Calculated properties

According to r2SCAN meta-GGA, an O atom (bonded to 1 In and 2 Ga; 2.45 Å from the defect) at interstitial H (charge +1; as a hydroxyl; nearest metals Ga at 2.4 Å, Ga at 2.6 Å, Ga at 2.7 Å, In at 2.8 Å and In at 2.9 Å) in amorphous In-Ga oxide (In:Ga = 1:5) (remark: such values missed their lab check; a learned potential made the glass) has a quadrupole coupling C_Q of ¹⁷O of 5.31 MHz and a field-gradient asymmetry η of 0.44. According to r2SCAN meta-GGA, an O atom (bonded to 2 In, 1 Ga and 1 Zn at 1.94 to 2.22 Å) in In-Ga-Zn oxide (amorphous, 5:1:6 metal atomic ratio) (defect-free, quenched sample 5) (remark: such values missed their lab check; a learned potential made the glass) has a quadrupole coupling C_Q of ¹⁷O of 2.72 MHz and a field-gradient asymmetry η of 0.66. At the HSE06 on r²SCAN geometries level, an O atom (neighbours Zn at 1.99 Å (which has 5 O), Zn at 2.01 Å (4 O), Zn at 2.07 Å (4 O), In at 2.09 Å (6 O); 2.42 Å from the defect) at interstitial H (charge -1; as H on metal; nearest metals Zn at 1.6 Å, In at 1.9 Å, Zn at 2.7 Å, Zn at 3.0 Å and Zn at 3.1 Å) in amorphous indium zinc oxide with an atomic In:Zn ratio of 1:3 (remark: such values missed their lab check; a learned potential made the glass; usually not the lowest form at this charge) shows a quadrupole coupling C_Q of ¹⁷O of 5.15 MHz and a field-gradient asymmetry η of 0.49. According to HSE06 on r²SCAN geometries, an O atom (bonded to 1 In and 2 Ga at 1.84 to 2.15 Å) (the lower in coupling of 2 such) in amorphous In-Ga-Zn oxide (In:Ga:Zn = 2:3:1) (defect-free, quenched sample 7) (remark: such values missed their lab check; a learned potential made the glass) has a quadrupole coupling C_Q of ¹⁷O of 4.50 MHz. At the r2SCAN meta-GGA level, an O atom (bonded to 2 In and 1 Ga; 3.98 Å from the defect) at an O vacancy holding one H (charge +1; as H on metal; the missing O was bonded to 1 In, 2 Ga and 1 Zn; nearest metals Ga at 1.9 Å, In at 2.4 Å, Zn at 2.5 Å, Ga at 2.6 Å and Ga at 3.5 Å) in In-Ga-Zn oxide (amorphous, 3:2:1 metal atomic ratio) (remark: such values missed their lab check; a learned potential made the glass) shows a quadrupole coupling C_Q of ¹⁷O of 5.91 MHz and a field-gradient asymmetry η of 0.48. At the HSE06 on r²SCAN geometries level, an O atom (bonded to 1 In and 2 Ga; 3.18 Å from the defect) at an O vacancy with one H 2.2 Å away (charge -1; as H on metal; the missing O was bonded to 1 In and 2 Ga; the metals nearest to the vacant site are Ga at 1.0 Å, Ga at 1.8 Å, In at 2.7 Å, In at 3.0 Å and Zn at 3.4 Å) in In-Ga-Zn oxide (amorphous, 2:1:1 metal atomic ratio) (remark: such values missed their lab check; a learned potential made the glass; metals trap two of the electrons, and in HSE06 such forms are almost never as stable as charge +1) shows a quadrupole coupling C_Q of ¹⁷O of -3.69 MHz. At the LAK on r²SCAN geometries level, an O atom (bonded to 2 Ga and 1 Zn; 2.69 Å from the defect) at an O vacancy (charge +2; the missing O was bonded to 2 Ga and 1 Zn; nearest metals Ga at 1.9 Å, Zn at 2.0 Å, Ga at 2.7 Å, Ga at 3.3 Å and Zn at 3.4 Å) in amorphous gallium zinc oxide with an atomic Ga:Zn ratio of 1:1 (remark: such values missed their lab check; a learned potential made the glass) shows a quadrupole coupling C_Q of ¹⁷O of -5.14 MHz. At the HSE06 on r²SCAN geometries level, an O atom (bonded to 4 Zn; 2.94 Å from the defect) at an O vacancy holding two H (charge +2; as one H on metal and a hydroxyl; the missing O was bonded to 2 In and 2 Zn; nearest metals Zn at 1.9 Å, Zn at 1.9 Å, In at 2.6 Å, In at 2.9 Å and Zn at 3.3 Å) in amorphous indium zinc oxide with an atomic In:Zn ratio of 1:5 (remark: such values missed their lab check; a learned potential made the glass) shows a quadrupole coupling C_Q of ¹⁷O of -2.35 MHz. At the LAK on r²SCAN geometries level, an O atom (bonded to 3 In; 3.24 Å from the defect) at an O vacancy (charge 0; the missing O was bonded to 3 In and 1 Ga; nearest metals In at 1.6 Å, In at 2.0 Å, Ga at 2.4 Å, In at 2.4 Å and In at 3.7 Å) in amorphous indium gallium oxide with an atomic In:Ga ratio of 1:1 (remark: such values missed their lab check; a learned potential made the glass) shows a quadrupole coupling C_Q of ¹⁷O of 4.79 MHz. At the HSE06 on r²SCAN geometries level, an O atom (neighbours Ga at 1.85 Å (which has 4 O), Ga at 1.86 Å (4 O), Zn at 2.03 Å (4 O); 3.43 Å from the defect) at an O vacancy (charge 0; the missing O was bonded to 1 In, 1 Ga and 1 Zn; nearest metals In at 1.3 Å, Ga at 1.7 Å, Zn at 3.2 Å, In at 3.4 Å and Zn at 3.5 Å) in amorphous In-Ga-Zn oxide (In:Ga:Zn = 1:2:1) (remark: such values missed their lab check; a learned potential made the glass; includes a lasting rearrangement of the glass) shows a quadrupole coupling C_Q of ¹⁷O of 5.54 MHz and a field-gradient asymmetry η of 0.50. According to HSE06 on r²SCAN geometries, an O atom (bonded to 3 Ga at 1.84 to 2.04 Å) (the lower in coupling of 2 such) in Ga2O3 in the amorphous phase (defect-free, quenched sample 7) (remark: such values missed their lab check; a learned potential made the glass) has a quadrupole coupling C_Q of ¹⁷O of 4.82 MHz. At the HSE06 on r²SCAN geometries level, an O atom (bonded to 1 In, 1 Ga and 1 Zn; 3.87 Å from the defect) at interstitial H (charge -1; as a hydroxyl; nearest metals Zn at 2.3 Å, Zn at 2.4 Å, In at 3.0 Å, Ga at 3.0 Å and In at 3.0 Å) in amorphous InGaZnO4 (cooled at 270 K/ps) (remark: such values missed their lab check; a learned potential made the glass; metals trap two of the electrons, and in HSE06 such forms are almost never as stable as charge +1) shows a quadrupole coupling C_Q of ¹⁷O of 4.02 MHz. According to HSE06 on r²SCAN geometries, an O atom (bonded to 3 In; to 3 In and 1 Zn without the defect; 2.75 Å from the defect) at an O vacancy (charge 0; the missing O was bonded to 3 In; nearest metals In at 1.7 Å, In at 2.3 Å, In at 2.5 Å, In at 3.0 Å and In at 3.2 Å) in amorphous indium zinc oxide with an atomic In:Zn ratio of 2:1 (remark: such values missed their lab check; a learned potential made the glass; the structure isn't a minimum in HSE06) has a quadrupole coupling C_Q of ¹⁷O of 4.50 MHz. According to r2SCAN meta-GGA, an O atom (bonded to 3 In at 2.06 to 2.15 Å) in amorphous indium gallium oxide with an atomic In:Ga ratio of 2:1 (defect-free, quenched sample 6) (remark: such values missed their lab check; a learned potential made the glass) has a quadrupole coupling C_Q of ¹⁷O of 3.73 MHz and a field-gradient asymmetry η of 0.39. According to r2SCAN meta-GGA, an O atom (bonded to 1 Ga and 2 Zn; 2.93 Å from the defect) at an O vacancy (charge 0; the missing O was bonded to 1 Ga and 2 Zn; nearest metals Zn at 1.6 Å, Ga at 1.6 Å, Zn at 2.1 Å, Zn at 3.3 Å and Ga at 3.3 Å) in In-Ga-Zn oxide (amorphous, 1:1:2 metal atomic ratio) (remark: such values missed their lab check; a learned potential made the glass; includes a lasting rearrangement of the glass) has a quadrupole coupling C_Q of ¹⁷O of 3.82 MHz and a field-gradient asymmetry η of 0.33. According to r2SCAN meta-GGA, an O atom (bonded to 2 Ga and 1 Zn; 3.73 Å from the defect) at an O vacancy with one H 2.2 Å away (charge -1; as H on metal; the missing O was bonded to 2 Ga and 1 Zn; the metals nearest to the vacant site are Ga at 1.2 Å, Zn at 1.9 Å, Ga at 2.4 Å, Ga at 2.7 Å and Zn at 3.1 Å) in amorphous gallium zinc oxide with an atomic Ga:Zn ratio of 2:1 (remark: such values missed their lab check; a learned potential made the glass; metals trap two of the electrons) has a quadrupole coupling C_Q of ¹⁷O of 5.00 MHz and a field-gradient asymmetry η of 0.58. At the r2SCAN meta-GGA level, an O atom (bonded to 3 In and 1 Zn at 1.99 to 2.29 Å) in In-Ga-Zn oxide (amorphous, 2:1:3 metal atomic ratio) (defect-free, quenched sample 4) (remark: such values missed their lab check; a learned potential made the glass) shows a quadrupole coupling C_Q of ¹⁷O of 2.54 MHz and a field-gradient asymmetry η of 0.74. According to LAK on r²SCAN geometries, an O atom (bonded to 3 In and 1 Zn; 3.48 Å from the defect) at interstitial H (charge -1; as a hydroxyl; nearest metals Ga at 2.4 Å, In at 2.6 Å, In at 2.7 Å, In at 2.7 Å and In at 3.2 Å) in In-Ga-Zn oxide (amorphous, 10:1:1 metal atomic ratio) (remark: such values missed their lab check; a learned potential made the glass; metals trap two of the electrons, and in HSE06 such forms are almost never as stable as charge +1; includes a lasting rearrangement of the glass) has a quadrupole coupling C_Q of ¹⁷O of 2.52 MHz. At the LAK on r²SCAN geometries level, an O atom (bonded to 4 In; 3.08 Å from the defect) at interstitial H (charge +1; as a hydroxyl; nearest metals In at 2.6 Å, Ga at 2.7 Å, In at 2.7 Å, In at 2.8 Å and In at 2.8 Å) in In-Ga-Zn oxide (amorphous, 3:1:1 metal atomic ratio) (remark: such values missed their lab check; a learned potential made the glass; the sign means little, as η is near 1) shows a quadrupole coupling C_Q of ¹⁷O of -1.23 MHz. At the HSE06 on r²SCAN geometries level, an O atom (bonded to 1 In and 2 Ga at 1.86 to 2.20 Å) in amorphous indium gallium oxide with an atomic In:Ga ratio of 1:2 (defect-free, quenched sample 8) (remark: such values missed their lab check; a learned potential made the glass) shows a quadrupole coupling C_Q of ¹⁷O of 3.08 MHz. At the HSE06 on r²SCAN geometries level, an O atom (bonded to 2 In and 2 Zn; to 1 In and 2 Zn without the defect; 2.86 Å from the defect) at interstitial H (charge -1; as H on metal; nearest metals In at 1.8 Å, In at 1.9 Å, Zn at 2.9 Å, Zn at 3.0 Å and Zn at 3.2 Å) in amorphous In-Zn oxide (In:Zn = 1:1) (remark: such values missed their lab check; a learned potential made the glass; usually not the lowest form at this charge) shows a quadrupole coupling C_Q of ¹⁷O of -1.31 MHz. According to r2SCAN meta-GGA, an O atom (bonded to 3 Ga; 2.34 Å from the defect) at an O vacancy holding one H (charge +1; as H on metal; the missing O was bonded to 2 Ga and 1 Zn; nearest metals Ga at 2.1 Å, Zn at 2.3 Å, Ga at 2.4 Å, Ga at 3.0 Å and Zn at 3.2 Å) in amorphous gallium zinc oxide with an atomic Ga:Zn ratio of 1:2 (remark: such values missed their lab check; a learned potential made the glass; includes a lasting rearrangement of the glass) has a quadrupole coupling C_Q of ¹⁷O of 5.56 MHz and a field-gradient asymmetry η of 0.01. At the HSE06 on r²SCAN geometries level, an O atom (bonded to 1 In and 2 Ga; 3.63 Å from the defect) at an O vacancy (charge +2; the missing O was bonded to 1 In, 2 Ga and 1 Zn; nearest metals In at 2.0 Å, Ga at 2.3 Å, Zn at 2.4 Å, Ga at 2.4 Å and In at 2.7 Å) in In-Ga-Zn oxide (amorphous, 1:3:2 metal atomic ratio) (remark: such values missed their lab check; a learned potential made the glass; includes a lasting rearrangement of the glass) shows a quadrupole coupling C_Q of ¹⁷O of 4.28 MHz. According to HSE06 on r²SCAN geometries, an O atom (bonded to 3 In and 1 Zn; 2.31 Å from the defect) at interstitial H (charge -1; as H on metal; nearest metals In at 1.8 Å, In at 2.2 Å, In at 2.8 Å, In at 3.0 Å and In at 3.3 Å) in amorphous indium zinc oxide with an atomic In:Zn ratio of 5:1 (remark: such values missed their lab check; a learned potential made the glass; the structure isn't a minimum in HSE06; usually not the lowest form at this charge) has a quadrupole coupling C_Q of ¹⁷O of 4.60 MHz.